{"compound": "InGaZnO4 (IGZO)", "space_group": "P2/m", "system": "In-on-Zn antisite, Ga and Zn ordered in rows, charge +1", "method": "r²SCAN", "2-atom average of the Zn net atomic charge (Bader) at 3.4 Å from the defect center [e]": 1.33, "Bader atomic charge at a single In site (distance to defect centre: 3.6 Å) [e]": 1.94}
{"compound": "wurtzite ZnO", "space_group": "P63mc", "system": "Cu on Zn's site next to interstitial H, charge 0, atom: Zn with 4 O at 1.96 to 1.99 Å and 1 Cu at 2.67 Å, 2.7 Å from the defect", "method": "r²SCAN", "net Bader charge on Zn in the ground state [e]": 1.26, "change in Zn Bader charge relative to the perfect crystal [e]": -0.01}